## amorphous InGaZnO₄ (a-InGaZnO₄), In atom (bonded to 5 O; to 6 O without the defect; 2.47 Å from the defect) at an O vacancy (charge +2; the missing O was bonded to 1 In, 1 Ga and 1 Zn; nearest metals Ga at 2.3 Å, In at 2.5 Å, Zn at 2.7 Å, Ga at 2.7 Å and Ga at 3.2 Å)
r²SCAN results
remark: not checked against measurements; a learned potential made the glass; without the cell's charged background, about 0.2 eV higher per unit of positive charge; with the core hole its sign may differ
initial-state In 1s core-level binding energy shift relative to the In average in the defect-free film: 0.18 eV
initial-state In 1s core-level shift (CLS) from the same atom's binding energy in the pristine structure: 0.40 eV

## the reaction CH3C(C)CHC(CH3)CHO* + O* → CH3C(C)CC(CH3)CHO* + OH* on Ru(10-11)
optB88-vdW//rev-vdW-DF2 results
remark: not checked against measurements
ΔEr (each adsorbed species calculated separately): 0.44 eV

## elementary step CH₃C(CH₂)NC(CH₃)NC(CH₂)CH₂* → CH₂C(CH₂)NC(CH₃)NC(CH₂)CH₂* + H* on the Ni-terminated (100) surface of δ-Ni₂Si (axes b < a < c)
r2SCAN+rVV10//rev-vdW-DF2 results
remark: not checked against measurements
ΔEr (each adsorbed species calculated separately): 0.28 eV

## t-HfO₂ (space group P42/nmc) co-doped with 12.5% Y and 6.25% Ge on cation sites plus 3.12% compensating V_O per O site, fully relaxed, single Hf₂₆Y₄Ge₂O₆₂ SQS
HSE06 on r2SCAN+rVV10 geometries results
remark: the same calculation in r2SCAN+rVV10 missed its lab check; the tetragonal cell is distorted, and is tetragonal only on average
energy difference from the polar Pca2_1 phase, E − E(Pca2_1): -32.6 meV per formula unit

## gaseous CH3Br⁺, doublet, cation of: bromomethane
ωB97X-D3(BJ) results
highest Hirshfeld atomic spin density on any H atom: 0.04
Hirshfeld spin population on the Br atom: 0.89

## vacancy-compensated Y-doped Pca2₁ HfO₂, Y on 6.25% of cation sites and vacancies on 1.56% of O sites, fully relaxed, one Hf₃₀Y₂O₆₃ SQS, uniform shift-across (SA) switching path through Pbcm, O passing through the cation planes
HSE06 on r2SCAN+rVV10 geometries results
calculated band gap (at the transition state): 4.81 eV

## the reaction CH2CHCHC* → CHCHCHC* + H* on Si-terminated C54-TiSi2(111)
harmonic transition-state theory on rev-vdW-DF2 results
remark: this method missed its lab check on barriers; the surface itself rearranges
200 °C forward rate constant, log10(k/s⁻¹): 6.1
300 °C forward rate constant, log10(k/s⁻¹): 7.4
400 °C forward rate constant, log10(k/s⁻¹): 8.3
log10 of the reverse rate constant in s⁻¹ at 300 °C, per site at unit coverages: 7.8

## Si(100)-(2×1), with one Cl on each dimer atom, then modified (Cl replaced by F: 5.1 per nm²), recoil ejection of SiF from the surface, kick along the outward normal to the group SiF as a whole, which has 3 Si-Si bonds to the surface and whose Si lies 1.93 Å below the highest atom, 1.18 nm² cell at 0 K
RPBE on r2SCAN geometries results
remark: the same calculation in r2SCAN missed its lab check on differences between elements' cohesive energies
energy to remove a neutral SiF fragment to infinity without any relaxation: 5.48 eV

## rhombohedral ScCl₃ in R3̄
rev-vdW-DF2 results
remark: has imaginary modes
d_min(Cl-Cl): 3.370 Å
nearest Cl–Sc separation: 2.492 Å

## clean platinum (111) surface, reaction Hf(NMe2)4 → C8H23HfN4* + H* (by C-H scission; Hf(NMe2)4 = tetrakis(dimethylamido)hafnium) at a full inhibitor layer of 3-hexyne (bound by hexyne → C6H9* + ½ H2; 3.0 per nm²), lateral cell area: 1.67 nm²
rev-vdW-DF2//r2SCAN+rVV10 results
remark: not checked against measurements; a product has no bond to the surface, and might desorb
reaction energy from the separated reactants to the adsorbed products: 0.46 eV

## amorphous Ga₂O₃ (a-Ga₂O₃), O atom (bonded to 3 Ga; 2.45 Å from the defect) at an O vacancy holding one H (charge +1; as H on metal; the missing O was bonded to 3 Ga; nearest metals Ga at 1.7 Å, Ga at 1.8 Å, Ga at 2.4 Å, Ga at 3.0 Å and Ga at 3.1 Å)
HSE06 on r2SCAN geometries results
remark: such values missed their lab check; a learned potential made the glass; includes a lasting rearrangement of the glass
oxygen-17 quadrupolar coupling C_Q: 6.72 MHz

## H₃PO₄-assisted hydrolysis of the Si–N bond in SiH₂(NH₂)-NHSiH₃ (a cluster model of H-rich nitride or polysilazane) in aqueous solution, associative attack at 1 molar etchant, with 3 more water molecules included explicitly
PBE0-D3(BJ)/SMD//B3LYP-D4 results
remark: this method missed its lab check
Gibbs free energy of association of the separated reactants into the reactant complex at 25 °C: -3.2 kJ mol⁻¹
Gibbs free energy change at 25 °C from the separated reactants to transition state 1 (Si-O bond-forming step): 9.8 kJ mol⁻¹
ΔG(INT1, adduct) at 25 °C relative to separated reactants: -30.3 kJ mol⁻¹
free energy at 25 °C of the second activated complex (2 hydrogen transfers) relative to the sum of the individual reactant free energies: -4.6 kJ mol⁻¹
second-intermediate free energy referenced to the free reactants (adduct, 25 °C): -41.6 kJ mol⁻¹
Gibbs energy ΔG of transition state 3 (silicon–oxygen bond formation) at 25 °C with respect to the reactants at infinite separation: -7.1 kJ mol⁻¹